First-principles data

La2CuFeO6 in C2/m, no. 12; r2SCAN+U; ΔEf -2.60 eV/atom
TbFe(CN)6·4H2O in Cmcm, no. 63; r2SCAN+rVV10; ΔEf -0.56 eV/atom
Ba7Mn(BO3)6 in R-3, no. 148; r2SCAN+U; ΔEf -2.98 eV/atom
Li2LaNpF8 in I-4, no. 82; r²SCAN; ΔEf -3.92 eV/atom
Sr3H5F in Cmcm, no. 63; r²SCAN; ΔEf -1.17 eV/atom
Tb3Rh3Ga8 in Immm; r²SCAN; ΔEf -0.80 eV/atom
Sc2NiIr in Fm-3m, no. 225; r²SCAN; ΔEf -0.83 eV/atom
Ca2TiPt3Si4 in P-4m2, no. 115; r²SCAN; ΔEf -0.94 eV/atom
Ta4Nb5Rh2 in C2/m, no. 12; r²SCAN; ΔEf -0.23 eV/atom
Mn3Pd4Ga in I4/mmm, no. 139; r²SCAN; ΔEf -0.56 eV/atom
lanarkite-type Pb2O(SeO4); r²SCAN; ΔEf -1.12 eV/atom
Mg3Au12Ga in P4/mmm, no. 123; r²SCAN; ΔEf -0.30 eV/atom
FeCu5Al2 in P4/mmm, no. 123; r²SCAN; ΔEf -0.13 eV/atom
MgHfMoO6 in P42nm; r²SCAN; ΔEf -2.83 eV/atom
DyI2Cl in C2/m, no. 12; r2SCAN+rVV10; ΔEf -1.96 eV/atom
CuPd2F11 in Ibam; r2SCAN+rVV10; ΔEf -1.34 eV/atom